{"compound": "amorphous phase of In-Ga-Zn-O with 5:1:3 cation stoichiometry", "system": "16 O atoms (those within 4 Å of the defect) at an O vacancy holding one H (charge -1; as H on metal; the missing O was bonded to 4 In; nearest metals In at 1.7 Å, In at 1.8 Å, In at 2.2 Å, In at 2.4 Å and Zn at 3.2 Å)", "method": "DFT (r2SCAN)", "remark": "not checked against measurements; a learned potential made the glass; it may ionize in a larger cell; metals trap two of the electrons, and in HSE06 such forms are almost never as stable as charge +1; without the cell's charged background, about 0.2 eV higher per unit of positive charge", "average defect-induced change in the initial-state O 1s binding energy of the same atoms [eV]": -0.04}
{"compound": "indium zinc oxide (amorphous, 5 In per 1 Zn)", "system": "16 O atoms (those within 4 Å of the defect) at an O vacancy with one H 2.8 Å away (charge -1; as H on metal; the missing O was bonded to 3 In; the metals nearest to the vacant site are In at 1.5 Å, In at 1.9 Å, In at 2.3 Å, In at 2.8 Å and In at 3.4 Å)", "method": "DFT (r2SCAN)", "remark": "not checked against measurements; a learned potential made the glass; metals trap two of the electrons, and in HSE06 such forms are almost never as stable as charge +1; without the cell's charged background, about 0.2 eV higher per unit of positive charge", "average defect-induced change in the initial-state O 1s binding energy of the same atoms [eV]": -0.04}
{"compound": "amorphous In-Zn oxide (In:Zn = 1:1)", "system": "11 non-hydroxyl O atoms (those within 4 Å of the defect) at interstitial H (charge -1; as a hydroxyl; nearest metals In at 2.5 Å, In at 2.5 Å, In at 2.7 Å, Zn at 2.8 Å and In at 2.9 Å)", "method": "DFT (r2SCAN)", "remark": "not checked against measurements; a learned potential made the glass; it may ionize in a larger cell; metals trap two of the electrons, and in HSE06 such forms are almost never as stable as charge +1; without the cell's charged background, about 0.2 eV higher per unit of positive charge", "average defect-induced change in the initial-state O 1s binding energy of the same atoms [eV]": 0.03}
{"compound": "indium zinc oxide (amorphous, 2 In per 1 Zn)", "system": "12 non-hydroxyl O atoms (those within 4 Å of the defect) at interstitial H (charge +1; as a hydroxyl; nearest metals Zn at 2.4 Å, Zn at 2.5 Å, In at 2.6 Å, Zn at 2.6 Å and Zn at 3.0 Å)", "method": "DFT (r2SCAN)", "remark": "not checked against measurements; a learned potential made the glass; without the cell's charged background, about 0.2 eV higher per unit of positive charge", "average defect-induced change in the initial-state O 1s binding energy of the same atoms [eV]": 0.06}